Within DFT-r2SCAN, Sm3Co2In4 (space group P-6) is found to have a calculated density of 8.35 g/cm3, an energy relative to competing phases of 83 meV/atom and a density of states at the Fermi energy of 0.28 per eV per atom. Tm3Ni2In4 (space group P-6) was studied in DFT-r2SCAN, where its calculated density equals 9.59 g/cm3, its energy relative to competing phases equals -35 meV/atom and its density of states at the Fermi energy equals 0.31 per eV per atom. Within DFT-PBE, Hg5In2Te8 (space group P-4m2) is found to have a calculated density of 6.56 g/cm3, an energy relative to competing phases of 49 meV/atom, a crystal binding energy relative to isolated atoms of 1.84 eV atom⁻¹ and a density of states at the Fermi energy of 0.08 per eV per atom. As measured, Hg5In2Te8 (sphalerite type, F-43m) has a density of 7.4069 g/cm³ (calculated from X-ray lattice parameter). aragonite-type LaBO3 was studied in r²SCAN+rVV10, where its calculated density equals 5.37 g/cm3, its energy relative to competing phases equals -64 meV/atom and its crystal binding energy relative to isolated atoms equals 7.21 eV atom⁻¹. Measurements on LaBO3 (high-temperature monoclinic, P21/m) find a density of 5.12 g/cm³ (X-ray density). Th2RuSnGe2 (space group Imm2) was studied in r²SCAN+rVV10, where its calculated density equals 9.88 g/cm3, its energy relative to competing phases equals 147 meV/atom, its crystal binding energy relative to isolated atoms equals 5.81 eV atom⁻¹ and its density of states at the Fermi energy equals 0.37 per eV per atom. Hf2P3S (space group P4/nmm) was studied in r²SCAN+rVV10, where its calculated density equals 8.14 g/cm3, its crystal binding energy relative to isolated atoms equals 5.70 eV atom⁻¹ and its density of states at the Fermi energy equals 0.231 per eV per atom. Within DFT-r2SCAN, Cs2KAlO3 (space group C2/m) is found to have a calculated density of 4.32 g/cm3 and a crystal binding energy relative to isolated atoms of 4.15 eV atom⁻¹. Pr2Co2Si2Cl (space group P-4m2) was studied in DFT-r2SCAN, where its calculated density equals 5.63 g/cm3, its energy relative to competing phases equals -13 meV/atom and its density of states at the Fermi energy equals 0.21 per eV per atom. Cu3PaS4 (space group P-43m) was studied in r²SCAN+rVV10, where its calculated density equals 5.04 g/cm3, its energy relative to competing phases equals 428 meV/atom and its crystal binding energy relative to isolated atoms equals 4.45 eV atom⁻¹. Li5HO2 (space group Imm2) was studied in DFT-r2SCAN, where its calculated density equals 1.54 g/cm3 and its energy relative to competing phases equals 47 meV/atom. ZrSiSe (space group P4/nmm) was studied in r²SCAN+rVV10, where its calculated density equals 5.92 g/cm3, its crystal binding energy relative to isolated atoms equals 5.74 eV atom⁻¹ and its density of states at the Fermi energy equals 0.09 per eV per atom. Measurements on it find a density of 5.98 g/cm³ (tetragonal, X-ray density). Ni2Ta9S6 (space group P-62m) was studied in DFT-r2SCAN, where its calculated density equals 10.66 g/cm3, its energy relative to competing phases equals -23 meV/atom, its crystal binding energy relative to isolated atoms equals 6.65 eV atom⁻¹ and its density of states at the Fermi energy equals 0.33 per eV per atom.